First-principles data

Task: estimate the hybrid DFT (HSE06) result for a Tc-on-Al substitution (TcAl) in wurtzite aluminum nitride (charge +2, spin 1, about C3v symmetry, nucleus: N with 4 Al at 1.88 to 1.96 Å, 2.92 Å from the atom with the most spin).
Answer: principal component of A(¹⁴N) with the smallest absolute value -0.37 MHz, ¹⁴N HFC principal value Aii (second largest in magnitude) -0.65 MHz, ¹⁴N HFC tensor principal value of greatest magnitude -0.65 MHz and core-polarization contribution to the ¹⁴N isotropic hyperfine coupling constant 0.15 MHz